HSE06 predicts that the orthorhombic Hf3Mo2Pd (010) surface (space group Cmmm) (film thickness 13.7 Å) has a density of states N(E) averaged over approximately EF ± 0.2 eV of 0.676 states/eV per atom.
PBEsol gives tetragonal FrCuF3 (space group I4/mcm) an isotropic shear modulus μ (Hill approximation) of 15.84 GPa, an isotropic Young's modulus in the Voigt–Reuss–Hill (VRH) scheme of 40.89 GPa, a C11 of 42.30 GPa, a C12 of 12.82 GPa, a C13 of 24.29 GPa and a C33 of 131.6 GPa.
optB86b-vdW gives the orthorhombic Ca2PtO4 (100) surface (space group Pbam) (film thickness 14.3 Å) a calculated band-gap energy of 0.27 eV.
r2SCAN gives the (110) surface of Y3Cu4Zn2 (space group C2/m) (3.9 Å film) a density of states N(E) averaged over approximately EF ± 0.2 eV of 0.827 states/eV per atom.
r2SCAN+rVV10 predicts that the point defect Cl_O (site 1 of 2) in monoclinic CrPO4F (space group C2/c) (sublattice concentration 1/16) has a net magnetic moment of the simulation cell (spin only) of 9 μ_B and a largest local magnetic moment (spin contribution) of 2.107 μ_B.
rVV10 predicts that monoclinic InAt3 (space group C2/m) has a lowest optical-branch frequency at the BZ center (negative for an imaginary mode) of 23.63 cm⁻¹.
LDA gives the tetragonal Rb4OBr2 (100) surface (space group I4/mmm) (film thickness 8.1 Å) an ionization potential of 1.94 eV.
MACE-MPA-0 (machine-learned potential) gives rhombohedral Pt6In8Si (space group R-3) an isotropic shear modulus μ (Hill approximation) of 34.29 GPa, an isotropic Young's modulus in the Voigt–Reuss–Hill (VRH) scheme of 92.60 GPa, a C11 of 147.8 GPa, a C12 of 83.51 GPa, a C13 of 81.44 GPa and a C33 of 140.7 GPa.
MACE-MPA-0 (machine-learned potential) predicts that orthorhombic Nb2CoIr (space group Pmn2_1) (remark: doubtful: it relaxed to a cell whose proportions differ from the given one's by over 8%) has a mean atomic volume of 15.8 Å³ per atom.
r2SCAN gives orthorhombic Ru2Sn3Pb (space group Fmm2) an E_f of 0.00 eV atom⁻¹.
HSE12s gives the trigonal Ba2PdSn6 (10-10) surface (space group P-3m1) (film thickness 17.8 Å) a calculated band-gap energy of 0.00 eV.
PBEsol predicts that monoclinic Mg8Sn2Se5STe4 (space group Pm) has a mean atomic volume of 23.3 Å³ per atom.
r2SCAN+rVV10 gives Zr4VN4 (space group I4/m) a density of states N(E) averaged over approximately EF ± 0.2 eV of 0.371 states/eV per atom.
PBEsol predicts that the orthorhombic KNaPdSe2 (110) surface (space group Cmc2_1) (film thickness 7.1 Å) has an E_vac − E_CBM of 3.23 eV.
PBEsol predicts that Co2PtCu5 (space group Cmmm) has a density of states N(E) averaged over approximately EF ± 0.4 eV of 0.917 states/eV per atom, a spin polarisation of the electronic states near the Fermi level of -64.29 % and a largest local magnetic moment (spin contribution) of 1.628 μ_B.
r2SCAN+D3(BJ) gives trigonal Sn3S2Se4 (space group P-3m1) a calculated maximum gap around the Fermi energy of 0.877 eV and a calculated E_gap (HOMO-LUMO) of 0.877 eV.
optPBE-vdW gives the monoclinic NiNbO4 (100) surface (space group C2/m) (film thickness 11.4 Å) a calculated band-gap energy of 0.00 eV.
PBEsol predicts that the (001) surface of V4CuTe8 (space group F-43m) (16.1 Å film) has an E_vac − EF of 4.90 eV.
PET-OMAD-S (machine-learned potential) predicts that Ca5PdAu4 (space group P4/mmm) has an isotropic shear modulus μ (Hill approximation) of 23.38 GPa, an isotropic Young's modulus in the Voigt–Reuss–Hill (VRH) scheme of 61.54 GPa, a C11 of 79.62 GPa, a C12 of 43.99 GPa, a C13 of 43.94 GPa and a C33 of 78.94 GPa.
LDA predicts that BaIrPtS4O2 (space group C2) has a density of states N(E) averaged over approximately EF ± 0.4 eV of 0.682 states/eV per atom.
r2SCAN gives the (11-20) surface of MoRu2Co (space group P-6m2) (6.7 Å film) an average nearest-neighbor distance ⟨dNN⟩ of 2.499 Å, a distance between the top and bottom atomic planes of the slab of 5.473 Å and a closest atom–atom distance of 2.334 Å.
HSE06 gives the tetragonal Ca4GeS5 (100) surface (space group I4) (film thickness 4.4 Å) a calculated direct band gap of 2.018 eV.
r2SCAN+rVV10+SOC gives cubic Ta3Al2C (space group P4_132) (remark: doubtful: it includes the strain energy of another functional's geometry) an E_f of -0.55 eV atom⁻¹.
r2SCAN+D3(BJ)-ATM predicts that a neutral Mg vacancy (6-fold site) in Mg4TiSiO8 (space group C2/m) (28-atom cell) has a net magnetic moment of the simulation cell (spin only) of 2 μ_B and a largest local magnetic moment (spin contribution) of 0.502 μ_B.
PET-OMat-S (machine-learned potential) gives rhombohedral BaSrTe2 (space group R-3m) an E_f of -1.77 eV atom⁻¹.
r2SCAN predicts that Ti3Te5 (space group P-1) has a density of states N(E) averaged over approximately EF ± 0.4 eV of 0.677 states/eV per atom.
r2SCAN predicts that the (001) surface of HfZrGa2 (space group I-4m2) (10.1 Å film) has a specific surface energy of 1.57 J/m2.
r2SCAN+D3(BJ) predicts that a sheet of trigonal InGaTe2 (space group P-3m1) (1 monolayer) (remark: doubtful) has an ionization potential of 5.66 eV.
SG4 gives the neutral point defect W_Nb in rhombohedral NbW7 (space group R-3m) (Nb-rich case, periodic cell with 32 atoms) (remark: doubtful: it includes the strain energy of another functional's geometry) a formation energy E_f of 0.33 eV.
r2SCAN gives the point defect Zr_Ti in tetragonal Ti2MoSb (space group P4/mmm) (sublattice concentration 1/16) a density of states N(E) averaged over approximately EF ± 0.4 eV of 0.657 states/eV per atom.
LDA predicts that La2Ir6Zn (space group P-3m1) (remark: doubtful: it includes the strain energy of another functional's geometry) has an E_f of -0.26 eV atom⁻¹.
r2SCAN predicts that the (10-10) surface of Fe5Sn (space group P-3m1) (7.1 Å film) has an E_vac − EF of 4.04 eV.